Relaxed structures from a DFT study of As on Si's site next to Cl on C's site in SiC (P63mc); 4H polytype, on the Si site with 4 C at 1.89 to 1.90 Å and the C site with 4 Si at 1.89 Å

They can include metastable forms, forms that only their symmetry keeps from distorting, and reference structures, such as a clean host or a free molecule. Many lattices were held, and may come from another functional. Learned potentials proposed many of the starting structures, and made any amorphous part.

A supercell with the defect (1 As, 79 C, 1 Cl and 79 Si atoms, charge +2), relaxed in r2SCAN:
160
Lattice="-6.1558 10.6622 0 7.6948 -2.6655 -10.0772 -12.3116 -5.3311 0" pbc="T T T"
Si 0.003 -5.306 -10.056
Si -1.531 -2.661 -10.072
Si 1.543 -2.657 -10.075
Si -6.179 -0.018 -10.054
Si -3.054 -0.011 -10.056
Si 0.01 -0.001 -10.074
Si -7.722 2.653 -10.055
Si 1.554 2.66 -10.068
Si 3.069 5.325 -10.076
Si -1.496 2.648 -10.013
Si -3.071 5.374 -10.015
C -6.158 -5.331 -8.177
C -3.068 -5.329 -8.2
C -7.702 -2.659 -8.2
C -4.609 -2.657 -8.2
C -1.536 -2.664 -8.188
C 1.54 -2.665 -8.187
C 4.614 -2.671 -8.192
C -9.235 -0.001 -8.188
C -6.159 -0.001 -8.183
C -3.076 0.003 -8.186
C -0.001 0.002 -8.187
C 3.066 0.004 -8.2
C -10.772 2.654 -8.202
C -7.697 2.664 -8.183
C -4.622 2.662 -8.199
C -1.529 2.661 -8.154
C 1.543 2.663 -8.18
C -6.153 5.332 -8.186
C -3.077 5.339 -8.155
C 0.001 5.329 -8.19
Si -4.591 -6.238 -7.614
Si -3.073 -3.551 -7.566
Si 0.003 -3.551 -7.554
Si -6.158 -3.52 -7.613
Si -7.701 -0.887 -7.558
Si -4.614 -0.881 -7.56
Si -1.536 -0.886 -7.555
Si 1.531 -0.889 -7.56
Si 4.58 -0.906 -7.608
Si -9.235 1.771 -7.558
Si -6.159 1.775 -7.551
Si 3.075 1.777 -7.564
Si -7.687 4.442 -7.56
Si -4.618 4.441 -7.551
Si 1.538 4.441 -7.558
Si -0.002 7.102 -7.568
Si -3.078 1.777 -7.549
Si 0.01 1.772 -7.541
Si -1.532 4.445 -7.544
Si -3.083 7.114 -7.546
C -7.727 -6.236 -5.698
C -9.237 -3.554 -5.665
C -3.077 -3.553 -5.667
C -6.163 -3.532 -5.704
C -10.772 -0.888 -5.662
C -7.695 -0.89 -5.663
C -4.617 -0.88 -5.673
C -1.541 -0.883 -5.668
C 1.534 -0.889 -5.663
C -12.313 1.773 -5.668
C -9.235 1.779 -5.663
C -6.159 1.776 -5.661
C -3.082 1.78 -5.663
C 0.001 1.777 -5.653
C -10.758 4.427 -5.704
C -7.687 4.441 -5.673
C -4.618 4.438 -5.664
C -1.538 4.443 -5.656
C -6.15 7.106 -5.667
C -3.08 7.109 -5.655
Si -6.165 -5.335 -5.48
Si -7.712 -2.66 -5.056
Si -4.611 -2.651 -5.076
Si 3.057 0.009 -5.056
Si -10.777 2.647 -5.058
Si -9.217 5.331 -5.076
Si -1.539 7.975 -5.056
Si -1.523 -2.656 -5.046
Si -9.234 0 -5.046
Si -6.154 0.001 -5.037
Si -3.074 0.006 -5.037
Si -0.007 0.002 -5.039
Si -7.692 2.668 -5.038
Si -4.618 2.664 -5.035
Si -1.542 2.666 -5.037
Si 1.532 2.669 -5.039
Si -6.148 5.333 -5.037
Si -3.08 5.324 -5.041
Si 0 5.323 -5.04
Si -4.618 7.997 -5.036
C -9.269 -5.338 -3.156
C -7.711 -2.648 -3.154
C -4.644 -2.549 -3.218
C -9.224 0.006 -3.157
C -3.067 0.025 -3.152
C -0.01 0.005 -3.152
C -13.868 2.638 -3.156
C -10.764 2.643 -3.155
C -9.143 5.248 -3.218
Cl -12.325 5.325 -3.201
C -6.125 5.331 -3.153
C -3.08 5.318 -3.153
C -7.652 8.019 -3.178
C -10.776 -2.661 -3.148
C -12.308 -0.004 -3.149
C -6.159 0.004 -3.149
C -7.691 2.661 -3.15
C -4.62 2.662 -3.15
C -1.538 2.672 -3.15
C -4.604 7.996 -3.149
Si -10.821 -4.436 -2.517
Si -12.32 -1.78 -2.519
Si -6.167 -1.754 -2.507
Si -3.036 -1.75 -2.516
Si -9.259 -1.747 -2.516
Si -13.868 0.841 -2.518
Si -10.758 0.852 -2.516
Si -7.683 0.894 -2.516
Si -4.611 0.89 -2.521
Si -1.543 0.901 -2.521
Si -15.402 3.543 -2.502
Si -9.217 3.531 -2.507
Si -3.083 3.544 -2.522
Si -6.148 3.56 -2.52
Si -7.648 6.24 -2.514
Si -4.607 6.215 -2.519
Si -6.141 8.891 -2.528
Si -7.976 -4.291 -2.416
Si -12.317 3.235 -2.415
As -10.076 6.62 -2.25
C -10.776 -4.443 -0.626
C -12.31 -1.776 -0.623
C -9.231 -1.772 -0.626
C -6.152 -1.779 -0.618
C -13.851 0.883 -0.626
C -10.766 0.888 -0.626
C -7.692 0.89 -0.623
C -4.616 0.89 -0.626
C -1.536 0.894 -0.624
C -12.315 3.532 -0.611
C -15.389 3.553 -0.617
C -9.232 3.557 -0.618
C -6.155 3.555 -0.626
C -3.078 3.552 -0.625
C -13.871 6.226 -0.612
C -7.672 6.207 -0.611
C -4.611 6.22 -0.626
C -9.231 8.906 -0.614
C -6.152 8.883 -0.633
C -10.763 6.224 -0.516
Si -10.771 -2.663 -0.007
Si -12.306 -0.001 -0.007
Si -3.077 0.01 -0.002
Si -0.007 -0.009 -0.011
Si -4.623 2.666 -0.012
Si -1.54 2.666 -0.011
Si -12.326 5.323 0
Si -3.085 5.327 -0.009
Si -7.693 7.995 -0.004

A supercell with the defect (1 As, 159 C, 1 Cl and 159 Si atoms, charge +2), relaxed in r2SCAN:
320
Lattice="-6.1558 -10.6622 10.0772 6.1558 10.6622 10.0772 -12.3116 5.3311 10.0772" pbc="T T T"
C -0.003 -0.001 1.899
Si -1.576 -0.909 2.463
Si -0.003 1.812 2.461
C -3.08 -3.554 4.416
C -1.571 -0.907 4.376
C -3.083 1.778 4.409
C -0.008 1.799 4.374
Si -0.008 -0.005 4.597
Si -3.1 0.01 5.018
Si -4.628 2.671 5.036
Si -1.558 2.675 5.019
Si 1.546 2.683 4.999
C -3.09 -5.344 6.924
C -4.618 -2.667 6.927
C -1.563 -2.696 6.921
C -6.175 -0.006 6.923
C -3.116 -0.006 6.92
Cl -0.018 -0.01 6.88
C -7.698 2.665 6.929
C -4.627 2.668 6.928
C -1.561 2.687 6.922
C 1.509 2.789 6.859
C -0.005 5.342 6.928
C 3.094 5.36 6.925
Si -4.624 -4.449 7.559
Si -6.163 -1.782 7.56
Si -3.099 -1.789 7.576
Si -7.709 0.889 7.559
Si -4.675 0.893 7.562
Si -6.169 3.559 7.56
Si -3.115 3.592 7.563
Si -0.016 3.583 7.57
Si 1.548 6.226 7.558
Si -1.826 1.044 7.663
C -6.156 -7.107 9.45
C 3.078 8.885 9.449
C -7.692 -4.441 9.452
C -4.617 -4.443 9.452
C -6.156 -1.777 9.453
C -3.08 -1.778 9.461
C -7.697 0.888 9.453
C -4.625 0.888 9.453
C -1.562 0.897 9.467
C -9.232 3.554 9.451
C -6.157 3.555 9.452
C -3.082 3.559 9.455
C 0 3.554 9.461
C -4.616 6.222 9.452
C -1.54 6.222 9.453
C 1.539 6.224 9.454
Si -4.616 -7.994 10.064
Si -6.158 -5.33 10.073
Si -3.085 -5.337 10.078
Si -7.697 -2.666 10.078
Si -4.628 -2.671 10.082
Si -1.564 -2.686 10.104
Si -9.234 -0.002 10.076
Si -6.167 -0.002 10.082
Si -3.109 -0.011 10.104
Si -0.014 -0.008 10.077
Si -10.77 2.66 10.063
Si -7.695 2.664 10.075
Si -4.625 2.67 10.083
Si -1.542 2.694 10.103
Si 1.545 2.712 10.142
Si -9.228 5.332 10.065
Si -6.154 5.333 10.075
Si -3.08 5.342 10.082
Si 0.001 5.344 10.081
Si 3.082 5.349 10.086
Si -1.538 7.999 10.079
Si 1.538 8 10.074
Si 4.617 7.994 10.062
C -7.704 -7.989 11.952
C -9.232 -5.33 11.967
C -6.156 -5.329 11.962
C -3.076 -5.328 11.961
C -10.772 -2.665 11.966
C -7.695 -2.666 11.966
C -4.618 -2.666 11.967
C -1.54 -2.667 11.973
C -9.233 -0.002 11.966
C -6.156 -0.001 11.967
C -3.082 -0.001 11.974
C -0.004 -0.002 11.957
C -10.77 2.653 11.954
C -7.693 2.663 11.963
C -4.617 2.665 11.966
C -1.54 2.666 11.974
C 1.539 2.676 12.001
C -9.223 5.333 11.955
C -6.151 5.332 11.96
C -3.076 5.332 11.966
C 0 5.333 11.968
C 3.078 5.335 11.975
C -7.693 7.998 11.964
C -4.615 7.997 11.965
C -1.539 7.997 11.966
C 1.537 7.997 11.965
C 3.065 10.665 11.952
Si -10.744 4.422 12.539
Si -9.24 -8.882 12.584
Si -7.696 -6.211 12.591
Si -4.615 -6.207 12.588
Si -9.234 -3.552 12.596
Si -6.159 -3.553 12.598
Si -3.082 -3.555 12.602
Si -10.772 -0.891 12.595
Si -7.695 -0.89 12.597
Si -4.624 -0.892 12.604
Si -1.543 -0.89 12.605
Si -12.312 1.769 12.583
Si -9.227 1.77 12.592
Si -6.155 1.776 12.598
Si -3.083 1.779 12.605
Si -0.002 1.779 12.607
Si -7.681 4.439 12.587
Si -4.614 4.444 12.597
Si -1.539 4.449 12.604
Si 1.538 4.456 12.613
Si -9.228 7.111 12.586
Si -6.151 7.107 12.595
Si -3.077 7.11 12.598
Si -0.003 7.11 12.598
Si 3.072 7.106 12.595
Si -4.616 9.772 12.6
Si -1.541 9.772 12.597
Si 1.528 9.771 12.591
C -10.77 -6.22 14.495
C -7.694 -6.219 14.492
C -4.615 -6.209 14.479
C -12.311 -3.554 14.494
C -9.233 -3.553 14.491
C -6.157 -3.553 14.492
C -3.078 -3.551 14.491
C -13.852 -0.89 14.493
C -10.771 -0.89 14.492
C -7.694 -0.888 14.49
C -4.618 -0.889 14.494
C -1.539 -0.887 14.492
C -12.313 1.771 14.486
C -9.233 1.777 14.492
C -6.156 1.776 14.492
C -3.079 1.777 14.493
C -0.001 1.774 14.494
C -10.758 4.425 14.453
C -7.684 4.438 14.48
C -4.613 4.441 14.489
C -1.537 4.443 14.493
C 1.537 4.446 14.5
C -9.232 7.109 14.489
C -6.15 7.105 14.485
C -3.075 7.107 14.491
C 0.001 7.109 14.492
C -7.694 9.779 14.485
C -4.617 9.773 14.492
C -1.541 9.773 14.49
C 1.535 9.773 14.49
C -0.001 12.438 14.492
Si -12.311 -5.33 15.119
Si -9.236 -5.325 15.113
Si -6.153 -5.326 15.115
Si -13.849 -2.668 15.119
Si -10.772 -2.668 15.115
Si -7.695 -2.664 15.115
Si -4.617 -2.665 15.117
Si -1.538 -2.664 15.118
Si -12.312 -0.013 15.112
Si -9.23 -0.007 15.112
Si -6.155 0 15.116
Si -3.079 0 15.117
Si -0.001 0 15.12
Si -13.852 2.642 15.097
Si -10.774 2.643 15.097
Si -7.689 2.664 15.115
Si -4.616 2.667 15.116
Si -1.54 2.666 15.117
Si 1.538 2.665 15.118
Si -9.214 5.328 15.078
Si -6.144 5.333 15.117
Si -3.076 5.332 15.116
Si -0.002 5.333 15.119
Si 3.076 5.325 15.114
Si -7.675 8.007 15.109
Si -4.612 7.996 15.116
Si -1.54 7.996 15.116
Si 1.535 7.995 15.114
Si -6.154 10.664 15.117
Si -3.08 10.661 15.117
Si -0.01 10.662 15.112
C -9.141 5.244 16.937
C -12.312 -5.329 17.006
C -9.237 -5.317 17.002
C -13.852 -2.667 17.005
C -10.773 -2.664 17.004
C -7.694 -2.663 17.003
C -4.617 -2.664 17.003
C -1.534 -2.655 17.004
C -12.314 -0.01 17.004
C -9.224 -0.009 17.001
C -6.153 -0.003 17.003
C -3.078 0 17.004
C 0 0.002 17.006
C -10.765 2.636 17
C -7.687 2.655 17.006
C -4.615 2.663 17.003
C -1.539 2.665 17.004
C 1.536 2.662 17.005
C -6.121 5.331 17.003
C -3.066 5.33 17.003
C 0.001 5.331 17.005
C -7.649 8.022 16.979
C -4.601 7.998 17.004
C -1.535 7.995 17.004
C -6.148 10.675 17.003
C -3.08 10.662 17.004
C -4.615 13.332 17.006
Si -13.852 -4.443 17.634
Si -10.779 -4.436 17.637
Si -7.695 -4.43 17.637
Si -15.395 -1.79 17.634
Si -12.313 -1.79 17.638
Si -9.23 -1.785 17.637
Si -6.153 -1.777 17.635
Si -3.077 -1.776 17.631
Si -13.872 0.837 17.639
Si -10.757 0.838 17.641
Si -7.683 0.881 17.638
Si -4.616 0.889 17.631
Si -1.539 0.889 17.632
Si -9.216 3.525 17.648
Si -6.145 3.558 17.636
Si -3.077 3.555 17.631
Si -0.002 3.553 17.632
Si -7.644 6.241 17.642
Si -4.597 6.22 17.635
Si -1.536 6.218 17.635
Si -9.189 8.917 17.641
Si -6.131 8.899 17.626
Si -3.072 8.886 17.636
Si -7.685 11.565 17.633
Si -4.615 11.556 17.633
Si -3.079 14.218 17.634
Si -12.319 3.227 17.741
As -10.078 6.621 17.898
C -16.928 -4.443 19.531
C -13.848 -4.441 19.527
C -15.388 -1.779 19.526
C -12.311 -1.778 19.531
C -9.233 -1.778 19.53
C -6.156 -1.776 19.53
C -13.854 0.882 19.53
C -10.771 0.883 19.532
C -7.694 0.887 19.531
C -4.619 0.89 19.526
C -1.54 0.889 19.53
C -12.316 3.53 19.544
C -9.234 3.554 19.539
C -6.152 3.553 19.532
C -3.08 3.556 19.526
C -7.67 6.208 19.545
C -4.607 6.221 19.532
C -9.232 8.911 19.545
C -6.151 8.887 19.525
C -3.075 8.886 19.531
C -4.615 11.549 19.528
C -7.69 11.554 19.528
C -6.154 14.217 19.53
C -10.762 6.225 19.636
Si -3.084 0.002 20.139
Si -0.001 0 20.139
Si -1.544 2.671 20.139
Si -6.154 10.661 20.15
Si -13.85 -2.667 20.153
Si -10.771 -2.665 20.156
Si -12.312 -0.008 20.161
Si -9.226 -0.006 20.159
Si -6.155 -0.001 20.153
Si -10.749 2.648 20.18
Si -7.682 2.661 20.159
Si -4.615 2.665 20.151
Si -9.189 5.313 20.219
Si -6.135 5.326 20.166
Si -3.074 5.333 20.153
Si -7.688 7.999 20.155
Si -4.614 7.997 20.153
C -16.922 -2.658 22.031
C -12.311 0 22.043
C -9.234 0 22.044
C -6.159 0 22.042
C -7.693 2.665 22.046
C -4.618 2.666 22.042
C -7.693 7.997 22.045
C -6.156 10.66 22.041
C -7.698 13.317 22.03
C -10.771 2.664 22.052
C -9.224 5.325 22.079
C -6.149 5.328 22.054
Si -13.85 -0.886 22.673
Si -12.311 1.772 22.682
Si -9.229 1.773 22.681
Si -6.155 1.776 22.674
Si -10.772 4.439 22.685
Si -7.681 4.436 22.693
Si -4.612 4.443 22.677
Si -9.225 7.112 22.691
Si -6.153 7.108 22.677
Si -7.694 9.773 22.674
C -12.312 1.778 24.57
C -9.234 1.777 24.572
C -10.775 4.443 24.573
C -7.691 4.44 24.58
C -9.232 7.109 24.578
Si -15.382 0.007 25.195
Si -10.773 2.665 25.196
Si -7.697 2.664 25.197
Si -9.233 5.33 25.197
C -9.234 5.332 27.084
Si -12.31 3.558 27.709
Si -10.775 6.218 27.71

A supercell with the defect (159 C, 1 Cl and 160 Si atoms, charge +3), relaxed in r2SCAN:
320
Lattice="-6.1558 -10.6622 10.0772 6.1558 10.6622 10.0772 -12.3116 5.3311 10.0772" pbc="T T T"
C -0.001 -0.001 1.888
Si -1.542 -0.887 2.521
Si -0.012 1.774 2.513
C -3.077 -3.554 4.417
C -1.537 -0.888 4.416
C -3.08 1.776 4.413
C -0.001 1.777 4.414
Si -3.079 -5.331 5.04
Si -1.541 -2.665 5.04
Si -3.079 -0.001 5.038
Si -0.004 -0.002 5.038
Si -4.618 2.665 5.039
Si -1.549 2.666 5.032
Si 1.517 2.679 5.017
C -3.079 -5.332 6.928
C -4.614 -2.667 6.925
C -1.54 -2.666 6.927
C -6.153 -0.001 6.926
C -3.079 -0.002 6.926
C 0.001 0 6.928
C -7.694 2.667 6.926
C -4.62 2.664 6.926
C -1.556 2.659 6.922
C 1.511 2.66 6.921
C -0.006 5.334 6.926
C 3.068 5.357 6.921
Si -4.617 -4.442 7.554
Si -6.141 -1.775 7.559
Si -3.079 -1.779 7.558
Si -7.681 0.896 7.56
Si -4.615 0.888 7.558
Si -1.548 0.883 7.56
Si -6.156 3.554 7.555
Si -3.092 3.555 7.559
Si -0.06 3.561 7.563
Si 1.501 6.266 7.563
C -6.159 -7.106 9.448
C -4.62 -4.44 9.448
C -9.232 3.552 9.45
C -6.156 3.55 9.449
C -7.694 -4.442 9.453
C -6.153 -1.776 9.452
C -3.078 -1.777 9.452
C -7.693 0.889 9.453
C -4.616 0.888 9.452
C -1.541 0.889 9.453
C -3.08 3.554 9.452
C -0.006 3.554 9.454
C -4.615 6.219 9.451
C -1.54 6.221 9.453
C 1.536 6.225 9.454
C 3.078 8.886 9.453
Si -4.625 -7.996 10.061
Si -6.154 -5.331 10.073
Si -3.084 -5.325 10.06
Si -7.682 -2.668 10.082
Si -4.615 -2.664 10.074
Si -1.543 -2.665 10.075
Si -9.224 0.004 10.084
Si -6.152 0.001 10.078
Si -3.081 -0.001 10.077
Si -0.014 -0.007 10.085
Si -10.771 2.675 10.081
Si -7.692 2.665 10.074
Si -4.618 2.663 10.076
Si -1.55 2.663 10.082
Si 1.507 2.653 10.109
Si -9.237 5.327 10.062
Si -6.151 5.323 10.061
Si -3.078 5.331 10.076
Si -0.008 5.336 10.084
Si 3.072 5.364 10.11
Si -1.538 7.999 10.077
Si 1.537 8.008 10.083
Si 4.616 8.011 10.085
C -7.698 -7.997 11.965
C -4.631 -7.993 11.952
C -9.233 -5.331 11.968
C -6.158 -5.33 11.963
C -3.088 -5.32 11.951
C -10.769 -2.666 11.977
C -7.694 -2.665 11.967
C -4.619 -2.663 11.964
C -1.539 -2.664 11.965
C -9.233 0 11.967
C -6.156 0 11.965
C -3.078 -0.001 11.965
C -0.001 0 11.969
C -10.773 2.663 11.967
C -7.695 2.663 11.964
C -4.616 2.662 11.965
C -1.539 2.665 11.967
C 1.536 2.666 11.976
C -9.237 5.317 11.953
C -6.151 5.317 11.952
C -3.076 5.33 11.965
C 0 5.33 11.967
C 3.077 5.333 11.977
C -7.694 7.997 12.007
C -4.602 8.001 11.952
C -1.535 7.998 11.965
C 1.54 7.997 11.967
C 4.617 7.997 11.969
C 3.078 10.661 11.966
Si -9.281 7.081 12.538
Si -6.107 7.081 12.537
Si -9.236 -8.888 12.597
Si -7.695 -6.221 12.597
Si -4.624 -6.215 12.581
Si -9.226 -3.557 12.605
Si -6.155 -3.552 12.595
Si -3.082 -3.542 12.59
Si -10.767 -0.886 12.606
Si -7.691 -0.888 12.598
Si -4.617 -0.886 12.595
Si -1.542 -0.887 12.598
Si -12.314 1.782 12.604
Si -9.233 1.776 12.597
Si -6.154 1.774 12.595
Si -3.077 1.774 12.596
Si -0.007 1.774 12.605
Si -10.781 4.435 12.592
Si -7.694 4.434 12.582
Si -4.608 4.433 12.591
Si -1.538 4.441 12.599
Si 1.534 4.446 12.606
Si -3.065 7.106 12.591
Si 0.003 7.109 12.597
Si 3.077 7.116 12.605
Si -1.534 9.775 12.595
Si 1.539 9.775 12.598
C -10.772 -6.22 14.495
C -7.696 -6.22 14.492
C -4.62 -6.217 14.485
C -12.313 -3.553 14.491
C -9.233 -3.554 14.495
C -6.156 -3.553 14.491
C -3.078 -3.553 14.491
C -13.851 -0.891 14.491
C -10.773 -0.889 14.495
C -7.694 -0.888 14.492
C -4.616 -0.887 14.49
C -1.539 -0.89 14.493
C -12.314 1.776 14.494
C -9.234 1.776 14.492
C -6.154 1.776 14.491
C -3.075 1.776 14.49
C 0 1.777 14.495
C -10.773 4.441 14.491
C -7.694 4.438 14.485
C -4.616 4.441 14.491
C -1.54 4.443 14.493
C 1.538 4.443 14.494
C -9.264 7.09 14.458
C -6.125 7.09 14.457
C -3.076 7.108 14.491
C 0.002 7.107 14.49
C -7.695 9.809 14.457
C -4.612 9.776 14.485
C -1.536 9.774 14.491
C 1.54 9.773 14.491
C 0 12.439 14.492
Si -7.694 7.996 14.569
Si -12.312 -5.332 15.118
Si -9.237 -5.33 15.117
Si -6.167 -5.324 15.11
Si -3.1 -5.319 15.094
Si -13.851 -2.666 15.119
Si -10.773 -2.666 15.118
Si -7.697 -2.663 15.116
Si -4.622 -2.658 15.109
Si -1.539 -2.662 15.115
Si -12.313 -0.003 15.117
Si -9.233 -0.004 15.116
Si -6.156 -0.002 15.114
Si -3.077 0 15.114
Si -0.001 0.001 15.118
Si -10.776 2.657 15.112
Si -7.694 2.651 15.11
Si -4.612 2.657 15.11
Si -1.538 2.665 15.115
Si 1.539 2.666 15.117
Si -9.232 5.305 15.094
Si -6.155 5.305 15.094
Si -3.075 5.329 15.114
Si 0 5.331 15.115
Si -4.594 8.009 15.094
Si -1.529 7.998 15.11
Si 1.541 7.998 15.115
Si -6.133 10.674 15.094
Si -3.064 10.669 15.111
Si 0.004 10.664 15.115
Cl -7.695 7.996 16.95
C -12.313 -5.33 17.006
C -9.236 -5.332 17.004
C -13.851 -2.665 17.006
C -10.775 -2.666 17.006
C -7.696 -2.664 17.003
C -4.62 -2.649 16.999
C -12.315 -0.004 17.005
C -9.235 -0.002 17.003
C -6.156 0.001 17.003
C -3.074 -0.002 17.002
C -0.002 0.001 17.004
C -10.786 2.654 17
C -7.695 2.659 17.004
C -4.604 2.654 17
C -1.538 2.666 17.003
C 1.539 2.665 17.005
C -9.251 5.309 16.999
C -6.138 5.309 16.999
C -3.08 5.332 17.005
C 0 5.33 17.002
C -4.589 7.992 16.998
C -1.522 7.991 16.999
C -6.146 10.688 16.999
C -3.071 10.666 17.004
C -4.614 13.345 17
Si -13.849 -4.439 17.634
Si -10.775 -4.443 17.633
Si -7.707 -4.436 17.636
Si -15.389 -1.778 17.633
Si -12.315 -1.78 17.634
Si -9.236 -1.778 17.633
Si -6.164 -1.769 17.636
Si -3.077 -1.77 17.638
Si -13.853 0.888 17.632
Si -10.778 0.876 17.634
Si -7.696 0.875 17.637
Si -4.612 0.876 17.637
Si -1.538 0.89 17.636
Si -12.32 3.548 17.638
Si -9.257 3.498 17.641
Si -6.133 3.498 17.641
Si -3.07 3.549 17.638
Si 0.001 3.554 17.631
Si -1.531 6.215 17.637
Si -3.017 8.894 17.64
Si -4.58 11.598 17.641
Si -3.069 14.226 17.634
Si -10.793 6.207 17.659
Si -4.597 6.208 17.659
Si -7.695 11.572 17.659
Si -7.695 5.858 17.758
Si -9.547 9.065 17.758
Si -5.843 9.065 17.758
C -16.93 -4.443 19.527
C -13.85 -4.442 19.536
C -15.389 -1.778 19.535
C -12.312 -1.778 19.536
C -9.23 -1.775 19.526
C -6.156 -1.775 19.529
C -13.851 0.889 19.527
C -10.77 0.888 19.527
C -7.694 0.888 19.53
C -4.616 0.887 19.53
C -1.539 0.889 19.53
C -9.236 3.549 19.532
C -6.153 3.549 19.532
C -12.313 3.553 19.531
C -3.078 3.553 19.53
C -10.774 6.218 19.541
C -7.694 6.198 19.549
C -4.615 6.219 19.541
C -9.252 8.895 19.549
C -6.137 8.895 19.549
C -3.071 8.885 19.532
C -7.695 11.551 19.542
C -4.614 11.555 19.532
C -6.156 14.217 19.531
Si -13.851 -2.665 20.146
Si -10.764 -2.665 20.139
Si -12.31 0.005 20.139
Si -9.231 -0.001 20.152
Si -6.154 0 20.157
Si -3.076 0.002 20.156
Si -0.002 0.003 20.153
Si -10.781 2.659 20.158
Si -7.694 2.656 20.162
Si -4.608 2.657 20.16
Si -1.537 2.664 20.152
Si -9.26 5.311 20.186
Si -6.129 5.31 20.187
Si -3.065 5.324 20.162
Si -7.695 7.996 20.153
Si -4.585 7.984 20.186
Si -6.152 10.695 20.186
C -12.301 0.011 22.03
C -9.231 0.002 22.041
C -6.155 0 22.043
C -10.771 2.668 22.045
C -7.694 2.665 22.045
C -4.617 2.665 22.044
C -7.694 7.997 22.026
C -9.234 5.329 22.054
C -6.154 5.329 22.054
C -6.154 10.664 22.054
Si -13.851 -0.833 22.614
Si -10.765 -0.884 22.659
Si -12.31 1.789 22.669
Si -9.232 1.778 22.675
Si -6.154 1.775 22.676
Si -10.778 4.442 22.681
Si -7.694 4.437 22.684
Si -4.61 4.438 22.683
Si -9.237 7.107 22.68
Si -6.153 7.107 22.68
Si -7.695 9.777 22.68
C -12.311 1.778 24.569
C -9.233 1.778 24.569
C -10.773 4.445 24.571
C -7.695 4.442 24.572
C -9.232 7.109 24.568
Si -10.767 2.672 25.189
Si -7.691 2.666 25.193
Si -9.232 5.332 25.194
C -13.85 2.663 27.083
C -9.232 5.336 27.082
Si -12.312 3.563 27.715
Si -10.774 6.221 27.71
